Simulation summary

Formula  Symmetry  Case  Functional  Remark  γ_surf [J/m2]
(311)-oriented trinickel silicide surface  Pm-3m  7.3 Å thick layer  GGA-PBEsol  -  2.67
(010)-oriented Pd3Rb2S4 surface  Fddd  10.7 Å thick layer  HSE03  doubtful: it includes the strain energy of another functional's geometry  0.88